Formula & System & Functional & Remark & Result \\
\hline
slab model of the orthorhombic Pca21 Hf$_{0.5}$Zr$_{0.5}$O$_{2}$ (101) surface (free-standing, 8 cation layers) & polar axis c, Hf and Zr in alternate planes, with 1 × (O replaced by N on the positive face and H⁺ added on the negative face) per 37 Å² cell & r2SCAN+rVV10 & not checked against measurements; the bare film is only metastable & energy change from the bare film (per pair of charges put on the faces, taking up NH3 and giving off H2O, negative if favorable) 0.192 eV \\
t-HfO$_{2}$ (100) slab in vacuum (P42/nmc, 8 cation layers) & indexed on a 3.6 × 3.6 × 5.2 Å cell, with 1 × (O replaced by NH) on each face per 37 Å² cell & one-shot HSE06 on r2SCAN+rVV10 orbitals and geometries & not checked against measurements; it may have no barrier to the lower form; rough, as the bare film leaves this phase; only metastable & energy change from the bare film (per O replaced by NH, taking up NH3 and giving off H2O, negative if favorable) 1.721 eV \\
t-ZrO$_{2}$ (110) slab in vacuum (P42/nmc, 6 cation layers) & indexed on a 3.6 × 3.6 × 5.2 Å cell, with 2 HF taken up on each face per 26 Å² cell & one-shot HSE06 on r2SCAN+rVV10 orbitals and geometries & not checked against measurements; the bare film is only metastable; it may have no barrier to the lower form; only metastable & energy change from the bare film (per HF taken up, negative if favorable) -2.231 eV \\